Simulation summary

Task: estimate the WC result for RbKNaLiTe2 (Pmm2) (remark: doubtful: it includes the strain energy of another functional's geometry).
Answer: mixing enthalpy with respect to P-4m2 K2NaLiTe2 and P-4m2 Rb2NaLiTe2 2.666 meV atom⁻¹

Q: What does SCAN give for Rb3KNa2Li2Te4 (Fmm2) (remark: doubtful: it includes the strain energy of another functional's geometry)?
A: The mixing enthalpy with respect to P-4m2 K2NaLiTe2 and P-4m2 Rb2NaLiTe2 is 2.081 meV atom⁻¹.